ScRu2CoGa4 [R-3m], (11-20) surface, 4.2 Å film
functional: r2SCAN+rVV10
magnetic moment per atom: 0.23 μB per atom

B1 chromium nitride
functional: r2SCAN
remark: not the ground state
magnetic moment per atom: 1.47 μB per atom